[HISS] alpha-quartz silica (space group P3_221), iron interstitial defect, μ_tot(q = +1) = 3 μB, μ_tot(q = 0) = 4 μB, q = +1 in a metastable atomic configuration (remark: from an extrapolated curve; such values missed their lab check): reorganisation energy λ for q = 0, starting at the q = +1 equilibrium geometry = 2.65 eV
[DD-r²SCAN] beta-silicon nitride, hydrogen interstitial defect, μ_tot(q = 0) = 1 μB, μ_tot(q = -1) = 0 μB, q = -1 in a metastable atomic configuration (remark: one charge is never the lowest (negative U); such values missed their lab check): reorganisation energy λ for q = 0, starting at the q = -1 equilibrium geometry = 2.26 eV, reorganisation energy λ for q = -1, starting at the q = 0 equilibrium geometry = 1.60 eV
[r²SCAN] monoclinic HfO2 (space group P21/c), Bi on Hf's site, net spin 0 μB at charge +1 and 1 μB at charge 0 (remark: one charge is never the lowest (negative U); such values missed their lab check): reorganisation energy λ for q = +1, starting at the q = 0 equilibrium geometry = 0.91 eV, HR factor, q = +1, starting at the q = 0 geometry = 16, effective phonon energy ħΩ in charge state +1, along the +1/0 configuration coordinate = 51 meV, reorganisation energy λ for q = 0, starting at the q = +1 equilibrium geometry = 1.02 eV, HR factor, q = 0, starting at the q = +1 geometry = 18, effective phonon energy ħΩ in charge state 0, along the +1/0 configuration coordinate = 50 meV
[DD-r²SCAN] silicon, nitrogen–vacancy pair, total spin moment of 0 μB in the +1 charge state and 1 μB in the 0 charge state (remark: such values missed their lab check): reorganisation energy λ for q = +1, starting at the q = 0 equilibrium geometry = 0.15 eV, HR factor, q = +1, starting at the q = 0 geometry = 12, effective phonon energy ħΩ in charge state +1, along the +1/0 configuration coordinate = 12 meV, reorganisation energy λ for q = 0, starting at the q = +1 equilibrium geometry = 0.23 eV, HR factor, q = 0, starting at the q = +1 geometry = 16, effective phonon energy ħΩ in charge state 0, along the +1/0 configuration coordinate = 14 meV